With r²SCAN+rVV10, we obtain for recoil-free γ-ray resonance absorption by europium-151 in As2 Cd2 Eu1 (P-3m1) a Eu IS vs. EuF₃ of -11.4 mm/s, a europium nuclear quadrupole coupling e²Qq of 2.01 mm/s, a europium electric field gradient (V_zz) of 1.60 ×10²¹ V/m² and a quadrupole asymmetry parameter for europium of 0.00. Calculations on Br6 Fe1 Hf1 (C2/c) with r²SCAN+U+rVV10 yield a conduction-band effective mass of 6.40 m_0. With r2SCAN meta-GGA, we obtain for recoil-free γ-ray resonance absorption by antimony-121 in half-Heusler VRuSb a Sb IS vs. InSb of 2.80 mm/s and an antimony nuclear quadrupole coupling e²Qq of 0.00 mm/s. Calculations on Ag1 Cu3 (P2₁/m) with r2SCAN meta-GGA yield an average Bader volume of Cu of 12.0 Å3 and an average Bader volume of Ag of 16.0 Å3. Calculations on Ba2 Ga3 Pt1 (Fmmm) with r2SCAN meta-GGA yield a hyperbolic bandwidth of 0.00 eV and a mean imaginary dielectric constant ε₂ due to interband transitions at wavelengths of 800 to 2500 nm of 29. Calculations on C₁₀H₁₂BrNO₂ (P2₁) with r²SCAN+rVV10 shifted to the HSE06 gap yield a n(0) of 1.73, a high-frequency dielectric constant of 2.99, an index of refraction n for 589 nm light of 1.77, an optical anisotropy Δn in the long-wavelength limit of 0.175, a 589 nm birefringence of 0.197 and a V-number of 28. With r2SCAN meta-GGA, we obtain for LiNbO3-type lithium osmate a per-atom electron population of the occupied Os(5d) states of 5.3, an Os 5d-band center vs. VBM (occupied states) of -4.57 eV, a per-atom electron population of the occupied O(2p) states of 4.9 and an O 2p-band center vs. VBM (occupied states) of -4.47 eV. With r2SCAN meta-GGA, we obtain for Mg3Cu4Ge2 (P-62m) a ħω_p (intraband, unscreened) of 5.59 eV, a minimum unscreened plasma energy over polarizations of 5.07 eV, a lowest plasmon energy of 14.87 eV, a localized surface plasmon resonance quality factor −ε_1/ε_2 at 633 nm of 0.46, an α_s (opaque sample) of 31 % and a daylight transmittance of a 10 nm film of 23 %.